{"formula": "NbIr3", "sg": "Pm-3m", "case": "+2% uniaxial strain along [111]", "xc": "HSE06 hybrid DFT", "remark": "without LO-TO splitting", "highest zone-center phonon [cm⁻¹]": 189}
{"formula": "PdRh3", "sg": "P-6m2", "xc": "HSE06 hybrid DFT", "calculated band gap [eV]": 0.00}
{"formula": "Sc2Sn", "sg": "P63/mmc", "case": "on the lattice of Ti2Sn", "xc": "GGA-PBEsol", "density of states within about 0.2 eV of the Fermi level [states/eV per atom]": 1.255, "Drude plasma energy (mean over directions) [eV]": 3.905, "Drude plasma energy (in the basal plane) [eV]": 2.735, "Drude plasma energy (along c) [eV]": 5.549, "resistivity times mean free path, ρλ (mean over directions) [10⁻¹⁶ Ω m²]": 9.682, "resistivity times mean free path, ρλ (in the basal plane) [10⁻¹⁶ Ω m²]": 18.02}
{"formula": "tetragonal Ag2CoCuN2Sr4", "sg": "I4/mmm", "xc": "PBEsol+DMFT", "largest lasting moment of a d shell in the paramagnet [μB]": 2.779, "largest instantaneous moment of a d shell [μB]": 2.917}
{"formula": "Zn2GaAl", "sg": "C2/m", "case": "at 12 GPa", "xc": "r2SCAN meta-GGA", "volume [Å³ per atom]": 13.9}
{"formula": "tetragonal Co5Ni", "sg": "P4/mmm", "xc": "GGA-PBEsol", "volume [Å³ per atom]": 10.4}
{"formula": "monoclinic Br2Cl4Tl2Zr", "sg": "C2/m", "xc": "r2SCAN meta-GGA", "lattice constant a [Å]": 12.80, "lattice constant b [Å]": 7.132, "density [g/cm³]": 4.863, "mean distance to the nearest neighbour [Å]": 2.703, "β of the conventional cell [°]": 124.7, "mean distance from Br to its nearest neighbour [Å]": 2.646}
{"formula": "trigonal Al2As3Ga", "sg": "P3m1", "case": "+1% (10-10) biaxial strain", "xc": "GGA-PBEsol", "energy relative to the unstrained cell [meV/atom]": 1.956, "mean in-plane stress, positive in tension [GPa]": 1.407}
{"formula": "C40 CrSi2", "case": "-3.6% uniaxial strain parallel to [0001]", "xc": "r2SCAN meta-GGA", "lattice constant a [Å]": 4.404, "lattice constant c [Å]": 6.089, "density [g/cm³]": 5.269, "mean distance to the nearest neighbour [Å]": 2.394, "shortest distance from Cr to its first shell of neighbours [Å]": 2.395, "longest distance from Cr to its first shell of neighbours [Å]": 2.544, "measured": "unstrained CrSi2 (C40, P6222): density = 4910 kg/m³; unstrained CrSi2 (hexagonal CrSi2 type, P6222): a = 4.428, c = 6.369 Å (300 K)"}
{"formula": "tetragonal AlCuSi2Sr", "sg": "I-4m2", "xc": "r2SCAN meta-GGA", "calculated band gap [eV]": 0.00}
{"formula": "tetragonal O2RbSc", "sg": "I-42d", "xc": "GW (G0W0@HSE06)", "calculated band gap [eV]": 5.71}
{"formula": "orthorhombic BCoMn", "sg": "Ima2", "xc": "PBEsol+SOC", "density of states within about 0.4 eV of the Fermi level [states/eV per atom]": 0.962, "largest spin moment on one atom [μB]": 2.023, "largest orbital moment on one atom, in size [μB]": 0.035}
{"formula": "monoclinic Pd3Pt6ScY2", "sg": "C2/m", "case": "+1.5% (010) biaxial strain", "xc": "HSE06 hybrid DFT", "volume [Å³ per atom]": 17.0}
{"formula": "monoclinic La6N2O2SSe3", "sg": "Cm", "xc": "r2SCAN+D3(BJ)-ATM", "remark": "doubtful: it includes the strain energy of another functional's geometry", "energy of mixing from La3NOS2 and La3NOSe2 in the C2/m structure [meV/atom]": 8.825}
{"formula": "CBrN", "sg": "Pmmn", "case": "at 2 GPa", "xc": "rVV10", "calculated band gap [eV]": 4.30}
{"formula": "tetragonal BiIO2Zn", "sg": "I4mm", "xc": "GGA-PBEsol", "hole mass (harmonic mean over directions) [m_e]": 0.672}
{"formula": "trigonal Ag2GaInO4", "sg": "P-3m1", "xc": "MACE-MPA-0 (machine-learned potential)", "lowest optical phonon at the zone centre (negative if imaginary) [cm⁻¹]": 35.27}
{"formula": "Mg2C", "sg": "Fm-3m", "case": "+1.5% biaxial strain in the (110) plane", "xc": "r2SCAN meta-GGA", "calculated band gap [eV]": 1.04}
{"formula": "rhombohedral CdPb3S2Se2", "sg": "R3m", "xc": "r2SCAN meta-GGA", "remark": "doubtful", "electron effective mass [electron masses]": 0.18}
{"formula": "monoclinic BiGaIn2S6", "sg": "Cm", "xc": "rVV10", "hole mass (harmonic mean over directions) [m_e]": 0.840, "highest zone-centre vibration of the computed cell [cm⁻¹]": 318.9}
{"formula": "KBr2", "sg": "C2/m", "case": "+3% biaxial strain in the (100) plane", "xc": "r2SCAN meta-GGA", "lowest optical phonon at the zone centre (negative if imaginary) [cm⁻¹]": 29.73}
{"formula": "trigonal HfLuNbO6", "sg": "P-31c", "xc": "r2SCAN meta-GGA", "density [g/cm³]": 7.833, "mean distance to the nearest neighbour [Å]": 2.032, "lattice constant a [Å]": 5.318, "lattice constant c [Å]": 9.388, "mean distance from the Lu site to its 6 nearest neighbours [Å]": 2.259}
{"formula": "trigonal Al4AsGa2Sb5", "sg": "P3m1", "xc": "r2SCAN meta-GGA", "electron effective mass [electron masses]": 0.10}
{"formula": "AlIn3S4", "sg": "Pm-3m", "xc": "HSE06 hybrid DFT", "remark": "without LO-TO splitting", "highest zone-center phonon [cm⁻¹]": 239}